MnCo5Al2 (P4/mmm), (001) surface
functional: r2SCAN
E_surf: 2.49 J m⁻²

HfZn2Al (P4/mmm), (001) surface
functional: PBEsol
E_surf: 1.86 J m⁻²